Computed values

- FeCo$_2$F$_6$ (P$\bar{3}$1m, trigonal), $\mathrm{Cu_{Co}}$, sublattice concentration 1/6: r²SCAN net spin magnetic moment per cell 0.458 μB, largest local magnetic moment (spin contribution) 3.890 μB
- scheelite-type YVO$_4$, $\mathrm{Gd_{Y}}$, sublattice concentration 1/4: GGA-PBEsol net spin magnetic moment per cell 7 μB, largest local magnetic moment (spin contribution) 6.821 μB
- CaMgSbI, $\mathrm{Bi_{Ca}}$ in a sheet, sublattice concentration 1/8: PBEsol+D3(BJ) (remark: doubtful: the moment doesn't fit the electron count, so bands are partly filled on this k-mesh) net spin magnetic moment per cell 0.555 μB, largest local magnetic moment (spin contribution) 0.184 μB
- HfTaSnSe6 (P3m1), V substituting for Ta, 1 in 4: HSE12 net spin magnetic moment per cell 2 μB, largest local magnetic moment (spin contribution) 1.919 μB